With PBE, we obtain for Mg3FeB8 (space group Cmmm, no. 65) (biaxially strained by +1% in the (001) plane) a lattice constant a of 6.814 Å, a lattice constant b of 10.61 Å, a lattice constant c of 3.022 Å, a density of 3.273 g/cm³, a mean distance to the nearest neighbour of 1.965 Å and a shortest distance from B to its first shell of neighbours of 1.717 Å. With PBEsol, we obtain for InScN2 (space group Pna21) (-2.4% uniaxial strain along [100]) a lattice constant a of 5.968 Å, a lattice constant b of 7.121 Å, a lattice constant c of 5.528 Å, a density of 5.309 g/cm³, a mean distance to the nearest neighbour of 2.100 Å and a shortest distance from In to its first shell of neighbours of 2.155 Å.